Computed values

ωB97M-V//r2SCAN+rVV10 run on silanol-terminated SiO2(101) in the α-cristobalite structure, αOH = 4.9 OH/nm² (single silanols only), reaction O-Hf(C5H5)(NMe2)2* + H2S → O-Hf(C5H5)(NMe2)(SH)* + HNMe2 (co-reactant's ligand exchange; following O-H* + HfCp(NMe2)3 → O-Hf(C5H5)(NMe2)2* + HNMe2; the grafted Hf is bonded to one O of the surface), 1.63 nm² supercell (remark: not checked against measurements) finished: adsorption energy of the reactant before it reacts (negative values mean binding) = -0.41 eV, ΔE_rxn from the separated reactants to the separated products = -0.20 eV, reaction energy at the most stable site found, from separated reactants to separated products = -0.40 eV, ΔE_rxn from the separated reactants to the adsorbed products, prior to desorption = -0.77 eV, desorption energy of the gas-phase product = 0.57 eV
r2SCAN+rVV10 run on otherwise H-covered Si(110), reaction NH3(g) → NH2* + H* (dissociative adsorption) at two top atoms that surface each other across a trough (bare Si and bare Si), 1.25 nm² cell (remark: not checked against measurements) finished: adsorption energy of the reactant before it reacts (negative values mean binding) = -1.61 eV, energy change on going from the separated reactants to the product = -2.48 eV
r2SCAN+rVV10 run on clean Si(001)-2×1 whose outermost atomic layer is Ge, reaction GeH4(g) → GeH3* + H* (dissociative adsorption) at the two atoms of one dimer (bare Ge and bare Ge), 2.36 nm² supercell (remark: not checked against measurements) finished: adsorption energy of the reactant before it reacts (negative values mean binding) = -0.38 eV, energy change on going from the separated reactants to the product = -1.73 eV